- Si0.72Y0.28O0.572N0.858 glass: r2SCAN with HSE06's shift (remark: a learned potential made the glass) theoretical Tauc band gap 4.500 eV, index of refraction at 633 nm 1.960
- Zr16.67Si16.67O66.67 glass (at.%), substitutional carbon impurity at the oxygen site, mean of the individual site values: HSE (remark: this method failed its lab check; a learned potential made the glass) effective U for charge state +1 0.25 eV, effective U for charge state 0 0.48 eV, effective U for charge state -1 0.06 eV
- (HfO2)0.817(Nb2O5)0.148(Bi2O3)0.036 glass: r2SCAN+rVV10 (remark: a learned potential made the glass) volumetric mass density 7.89 g cm⁻³
- Ge30Se70 glass (at.%): r2SCAN with HSE06's shift (remark: a learned potential made the glass; this method failed a lab check: Tauc gap, between like materials) theoretical Tauc band gap 1.705 eV
- amorphous Ge44Se35Te21: r2SCAN with HSE06's shift (remark: a learned potential made the glass) index of refraction at 1550 nm 3.837
- amorphous Ti44Si33Ta23 oxide: r2SCAN+rVV10 (remark: a learned potential made the glass) mass per unit volume 4.222 g cm⁻³, E-modulus 79.040 GPa, mean cation coordination number 4.788, mean bond distance 1.824 Å, formation energy relative to the pure elements -3.086 eV/atom
- amorphous Fe71B29: r²SCAN (remark: a learned potential made the glass) mass per unit volume 7.178 g cm⁻³, mean coordination number 12.025, mean bond distance 2.415 Å, formation energy relative to the pure elements -0.023 eV/atom
- Al40O60 glass (at.%), substitutional platinum impurity at the aluminum site: HSE (remark: this method missed its lab check; a learned potential made the glass; only 2 of 6 sites gave a value) 1σ site-to-site variation in the vertical trap level above EV, charge state change -1 to -2 0.19 eV
- Hf0.85Al0.15O1.353N0.382 glass: r2SCAN+rVV10 (remark: a learned potential made the glass) harmonic heat capacity at 500 K 0.330 kJ/(kg K), harmonic heat capacity at 600 K 0.342 kJ/(kg K)
- As18Te38Se44 glass: r²SCAN (remark: a learned potential made the glass) static dielectric constant 19.996
- amorphous Y37Hf33Zr30 oxide: r2SCAN+rVV10 (remark: a learned potential made the glass) volumetric mass density 6.66 g cm⁻³
- (TiO2)0.718(Al2O3)0.282 glass: r2SCAN+rVV10 (remark: a learned potential made the glass) harmonic heat capacity at 100 K 0.225 kJ/(kg K), harmonic heat capacity at 150 K 0.387 kJ/(kg K), harmonic heat capacity at 200 K 0.523 kJ/(kg K), harmonic heat capacity at 250 K 0.630 kJ/(kg K), harmonic heat capacity at 300 K 0.712 kJ/(kg K), harmonic heat capacity at 400 K 0.821 kJ/(kg K)